formula, system, theory, remark, result
"hydroxylated monoclinic HfO2(-111), with 2.3 terminal OH and 2.3 bridging OH per nm²", "C atom (in C16H41HfN4; bonded to 2 H, N and C; C-N 1.47 Å, C-C 1.52 Å; one of 5 alike) of reacted Hf(NEt2)4 (turned into C16H41HfN4 (with H from the slab, on O)), coverage 0.57 per nm²", r2SCAN ΔSCF on r2SCAN+rVV10 geometries, "its lab check passed, but had no case like this; other products may be lower", "core-level C 1s binding energy (from the vacuum level of the adsorbate-free surface, calibrated to one measured line) 290.24 eV"
bare β-Si3N4(0001), "C atom (in C5H5Mg; bonded to H and 2 C, and to N of the surface) of reacted MgCp2 (split into C5H5Mg (on N and Si) and C5H5 (on Si)), coverage 0.67 per nm²", PBEsol ΔSCF on r2SCAN+rVV10 geometries, "its lab check passed, but had no case like this; the surface is metastable, as it has a lower form; other products may be lower", "core-level C 1s binding energy (from the vacuum level of the adsorbate-free surface, calibrated to one measured line) 291.66 eV"
"bare Ge(100), with buckled dimers (p(2×2))", "C atom (bonded to 3 H and N; one of 6 alike) of intact adsorbed HfCp(NMe2)3, coverage 0.78 per nm²", HSE06 ΔSCF on r2SCAN+rVV10 geometries, "its lab check passed, but had no case like this; partly dissociated, with a bond stretched by over 18%", "core-level C 1s binding energy (from the vacuum level of the adsorbate-free surface, calibrated to one measured line) 290.53 eV"
bare Ta(110) surface, "C atom (in CH3; bonded to 3 H, and to 3 Ta of the surface) of reacted Pt(MeCp)Me3 (split into C8H13Pt (on Ta) and CH3 (on Ta)), coverage 0.81 per nm²", PBEsol ΔSCF on r2SCAN+rVV10 geometries, "its lab check passed, but had no case like this; other products may be lower", "core-level C 1s binding energy (from the Fermi level, calibrated to one measured line) 284.09 eV"
clean TiN(100), "C atom (bonded to 2 H, C and Ru) of intact adsorbed RuCpEt(CO)2, coverage 0.86 per nm²", PBEsol ΔSCF on r2SCAN+rVV10 geometries, "its lab check passed, but had no case like this", "core-level C 1s binding energy (from the Fermi level, calibrated to one measured line) 284.59 eV"
clean RuAl(110), "C atom (bonded to 3 C, and to Ru of the surface) of intact adsorbed (2,4-dimethylpentadienyl)(ethylcyclopentadienyl)ruthenium, coverage 1.00 per nm²", r2SCAN ΔSCF on r2SCAN+rVV10 geometries, "its lab check passed, but had no case like this; partly dissociated, with a bond stretched by over 18%", "core-level C 1s binding energy (from the Fermi level, calibrated to one measured line) 284.68 eV"
bare Ir(111) surface, "C atom (bonded to H and 2 C, and to Ir of the surface; C-C 1.48 to 1.51 Å, C-surface Ir 2.10 Å; one of 2 alike) of intact adsorbed (1,3-cyclohexadiene)(methylcyclopentadienyl)iridium, coverage 0.98 per nm²", r2SCAN ΔSCF on r2SCAN+rVV10 geometries, "its lab check passed, but had no case like this; partly dissociated, with a bond stretched by over 18%", "core-level C 1s binding energy (from the Fermi level, calibrated to one measured line) 283.57 eV"
clean amorphous Al2O3 surface, "C atom (bonded to O and 2 C) of intact adsorbed acetylacetone (enol), coverage 0.90 per nm²", PBEsol ΔSCF on r2SCAN+rVV10 geometries, "one small patch, and a learned potential made the glass; at best metastable, as a reacted form is lower", "core-level C 1s binding energy (from the vacuum level of the adsorbate-free surface, calibrated to one measured line) 292.20 eV"
clean Si(100)-p(2×2) with buckled dimers, "C atom (in C5H5; bonded to H and 2 C, and to Si of the surface; one of 2 alike) of the adsorbed product of the step MgCp2 → Mg(C5H5)* + C5H5*, coverage 0.85 per nm²", r2SCAN ΔSCF on r2SCAN+rVV10 geometries, "its lab check passed, but had no case like this; the product may have lower forms; less sure, as electrons probably drifted into a level that the hole pulls down", "core-level C 1s binding energy (from the vacuum level of the adsorbate-free surface, calibrated to one measured line) 290.02 eV"
"TaN(100) (cubic, clean, distorted)", "C atom (bonded to 3 H and Pt; C-Pt 2.03 Å) of intact adsorbed Pt(MeCp)Me3, coverage 0.65 per nm²", r2SCAN ΔSCF on r2SCAN+rVV10 geometries, "its lab check passed, but had no case like this; the thin slab distorts; the surface is metastable, as it has a lower form; partly dissociated, with a bond stretched by over 18%; the slab is probably too thin, so it may be 0.4 eV off", "core-level C 1s binding energy (from the Fermi level, calibrated to one measured line) 284.63 eV"
α-cristobalite SiO2(101) with 2.4 OSiMe3 and 2.4 OH per nm², "C atom (in a molecule with no bond to the surface; bonded to H, 2 C and Zr; one of 5 alike) of intact adsorbed ZrCp(NMe2)3, coverage 0.61 per nm²", r2SCAN ΔSCF on r2SCAN+rVV10 geometries, "its lab check passed, but had no case like this; one of several forms of this termination", "core-level C 1s binding energy (from the vacuum level of the adsorbate-free surface, calibrated to one measured line) 289.11 eV"
bare Al(111), "C atom (in C4H10Ga; bonded to 3 H and C; one of 2 alike) of reacted GaEt3 (split into C4H10Ga (on Al) and C2H5 (on Al)), coverage 0.91 per nm²", RPBE ΔSCF on r2SCAN+rVV10 geometries, "its lab check passed, but had no case like this; other products may be lower", "core-level C 1s binding energy (from the Fermi level, calibrated to one measured line) 284.75 eV"
hydroxylated (0001) surface of wurtzite ZnO with 5.6 bridging OH groups per nm², "C atom (in C6H15InN; bonded to 3 H and In) of the adsorbed product of the step O-H* + InMe2(dmp) → O-InMe(dmp)* + CH4 (dmp = 3-dimethylaminopropyl), coverage 0.92 per nm²", r2SCAN ΔSCF on r2SCAN+rVV10 geometries, "its lab check passed, but had no case like this; the slab has an unscreened polarization field; the slab's own field lowers the top's lines by roughly 0.2 eV against the substrate's; the product may have lower forms", "core-level C 1s binding energy (from the vacuum level of the adsorbate-free surface, calibrated to one measured line) 287.20 eV"
clean (001)-oriented C54 TiSi2 surface, "C atom (bonded to 3 H and C; one of 8 alike) of intact adsorbed Ta(NtBu)(NEt2)3, coverage 0.64 per nm²", r2SCAN ΔSCF on r2SCAN+rVV10 geometries, "its lab check passed, but had no case like this; the thin slab distorts; the surface is metastable, as it has a lower form; partly dissociated, with a bond stretched by over 18%; at best metastable, as a reacted form is lower; a bond of the surface opens; the hole is probably overscreened in this small cell; a charge-transfer final state, so the main line may lie higher", "core-level C 1s binding energy (from the Fermi level, calibrated to one measured line) 285.58 eV"
bare (110) surface of rutile TiO2, "C atom (in CHO2; bonded to H and 2 O) of reacted HCOOH (split into CHO2 (on Ti) and H (on O)), coverage 0.87 per nm²", HSE06 ΔSCF on r2SCAN+rVV10 geometries, "other products may be lower; less sure, as electrons probably drifted into a level that the hole pulls down", "core-level C 1s binding energy (from the vacuum level of the adsorbate-free surface, calibrated to one measured line) 294.88 eV"
clean AlN(10-10), "C atom (in C4H10AlO; bonded to 3 H and C; one of 2 alike) of reacted AlMe2(OiPr) (split into C4H10AlO (on Al and N) and CH3 (on Al)), coverage 0.59 per nm²", HSE06 ΔSCF on r2SCAN+rVV10 geometries, "its lab check passed, but had no case like this; other products may be lower", "core-level C 1s binding energy (from the vacuum level of the adsorbate-free surface, calibrated to one measured line) 289.76 eV"
bare Pd(111) surface, "C atom (in C6H18N3Si; bonded to 3 H and N; 3.3 Å above the adsorbate-free surface's top heavy atom) of reacted SiH(NMe2)3 (split into C6H18N3Si (on Pd) and H (on Pd)), coverage 0.95 per nm²", PBEsol ΔSCF on r2SCAN+rVV10 geometries, "its lab check passed, but had no case like this; other products may be lower", "core-level C 1s binding energy (from the Fermi level, calibrated to one measured line) 285.14 eV"
"Ru(0001), with a quarter layer of O in hcp hollows (2×2)", "C atom (bonded to H and 2 C; one of 5 alike) of intact adsorbed (benzene)(1,3-cyclohexadiene)ruthenium, coverage 0.99 per nm²", r2SCAN ΔSCF on r2SCAN+rVV10 geometries, "its lab check passed, but had no case like this; partly dissociated, with a bond stretched by over 18%; at best metastable, as a reacted form is lower", "core-level C 1s binding energy (from the Fermi level, calibrated to one measured line) 284.02 eV"
hydroxyl-covered monoclinic ZrO2(-111) with a bridging OH density of 4.5 × 10¹⁴ cm⁻², "C atom (in C3H9NOZr; bonded to 3 H and C) of the adsorbed product of the step (O)2Zr(NEtMe)2* + H2O → (O)2Zr(NEtMe)(OH)* + HNEtMe (earlier: Zr(NEtMe)4 binds at O-H and loses NEtMe as HNEtMe, then the grafted group loses NEtMe as HNEtMe to another O-H), coverage 0.75 per nm²", HSE06 ΔSCF on r2SCAN+rVV10 geometries, "its lab check passed, but had no case like this; the product may have lower forms", "core-level C 1s binding energy (from the vacuum level of the adsorbate-free surface, calibrated to one measured line) 289.50 eV"
bare Cu(111) surface, "C atom (in C5H5; bonded to H and 2 C, and to Cu of the surface; one of 5 alike) of reacted LaCp3 (split into C10H10La (on Cu) and C5H5 (on Cu)), coverage 1.14 per nm²", r2SCAN ΔSCF on r2SCAN+rVV10 geometries, "its lab check passed, but had no case like this; other products may be lower", "core-level C 1s binding energy (from the Fermi level, calibrated to one measured line) 284.28 eV"